{"compound": "ZnInGaSnN4", "space_group": "Amm2, no. 38", "system": "50% unlike-species pairs, Cm ordering", "method": "PET-OMat-S (machine-learned potential)", "B0 [GPa]": 130}
{"compound": "CoNi3", "space_group": "P4/nmm", "method": "EAM (force field)", "B0 [GPa]": 180}
{"compound": "Ca2IrZnO6", "space_group": "C2/m, no. 12", "method": "PET-OMat-S (machine-learned potential)", "B0 [GPa]": 131}
{"compound": "ordered In0.4Ga0.6P", "space_group": "Cm, no. 8", "method": "PET-OMat-S (machine-learned potential)", "B0 [GPa]": 68}